Sc6MnNi (space group Fm-3m, #225) was studied in DFT-r2SCAN, where its volume per atom equals 21.0 Å3/atom.
Within r²SCAN+rVV10, PtWCl6 (space group R-3, #148) is found to have a volume per atom of 23.3 Å3/atom.
Cu2Si2O7 (space group R3) was studied in r²SCAN+U, where its bulk elastic modulus equals 85 GPa.
The (10-11) surface of InSn3Sb (space group R3m) was studied in r²SCAN+rVV10, where its surface formation energy equals 0.74 J/m².
FeSn2Ge (space group Cmce) was studied in DFT-r2SCAN, where its maximum local magnetic moment equals 2.38 Bohr magnetons, its μ0M equals 0.31 T, its magnitude of the spin polarization at the Fermi level equals 2 % and its energy of the lowest non-ferromagnetic order relative to the ferromagnetic state equals 12 meV per magnetic atom.
Within PBEsol+DMFT at 600 K, paramagnetic, BaCoO3 (space group Pm-3m) (double counting: following, bands: pbesol, kelvin: 600) is found to have a paramagnetic DMFT band gap of 0.0 eV, a maximum single-axis long-lived local moment of the paramagnetic phase from DMFT of 2.71 Bohr magnetons and a maximum instantaneous local moment along a single axis (DMFT) of 2.94 Bohr magnetons.
TaCo2As3 (space group P-6m2, #187) was studied in r²SCAN+rVV10, where its formation energy per atom equals -0.03 eV per atom.
SrBi2NiSe5 (space group P21/m, #11) was studied in DFT-r2SCAN, where its volume per atom equals 28.4 Å3/atom.
Sr2MnMoO6 (space group P21/c, #14) was studied in DFT-r2SCAN, where its theoretical min. direct gap equals 0.61 eV.
Within r²SCAN+rVV10, PmP2O6Br (space group P21, #4) is found to have a theoretical density of 4.01 g/cm^3 and a decomposition energy (negative if stable) of 33 meV per atom.
Within r²SCAN+rVV10, LiMo2AsS3 (space group Pm) is found to have a theoretical min. direct gap of 1.50 eV.
MgScAlSiN4 (space group Pc, #7) was studied in DFT-r2SCAN, where its G equals 89 GPa and its modulus of elasticity equals 228 GPa.